We ran DFT (PBEsol) on the cesium lanthanum sulfide CsLaS2 in R-3m, rhombohedral (+3% biaxial (0001) strain at constant perpendicular cell length) and found that its E_strain is 16.31 meV per atom and its avg. in-plane stress (+ = tension) is 2.627 GPa. When a 2D sheet of gallium telluride GaTe (+2% in-plane uniaxial strain perpendicular to the shortest lattice vector) is calculated with PBEsol+D3(BJ), the E_strain is 2.759 meV per atom and the uniaxial membrane stress (negative in compression) is 1.219 N/m.